r²SCAN+D3(BJ) run on SnSi₂ [P3m1], antimony atom occupying a tin lattice site (SbSn) (site 1 of 4), on 1 of 12 sublattice sites finished: electronic density of states near the Fermi level (within about 0.4 eV) = 0.181 states/eV per atom
PBEsol run on NbMoGe₄ [Pmc2₁] finished: electronic density of states near the Fermi level (within about 0.4 eV) = 0.371 states/eV per atom
RPBE run on Ti7C2N5 [C2/m] finished: electronic density of states near the Fermi level (within about 0.4 eV) = 0.367 states/eV per atom
PBEsol run on ordered Si₁.₅Ge₀.₅C [Pmm2], boron atom occupying a silicon lattice site (BSi) (site 2 of 4), on 1 of 12 sublattice sites finished: electronic density of states near the Fermi level (within about 0.4 eV) = 0.112 states/eV per atom
PBE run on Ti2WMoAl12 [I4/mmm] finished: electronic density of states near the Fermi level (within about 0.4 eV) = 0.336 states/eV per atom
rSCAN run on platinum [Fm3̄m], neutral interstitial nitrogen atom (Nᵢ), 27-atom supercell finished: electronic density of states near the Fermi level (within about 0.4 eV) = 1.195 states/eV per atom
r²SCAN+rVV10 run on MoRu [P-6m2], Cr substituting for Mo, 1 in 18 finished: electronic density of states near the Fermi level (within about 0.4 eV) = 0.903 states/eV per atom
r²SCAN+D3(BJ) run on Ti₃S₅Se [P3m1], chlorine atom occupying a sulfur lattice site (ClS) (site 2 of 5), on 1 of 20 sublattice sites finished: electronic density of states near the Fermi level (within about 0.4 eV) = 0.223 states/eV per atom